Formula  Space group  Case  Method  Computed band gap [eV]
SrZrO3  R3c  on the lattice of CaZrO3  HSE06  5.6
YAuTe₂  R3̄m  -  GW (G0W0@HSE06)  2.1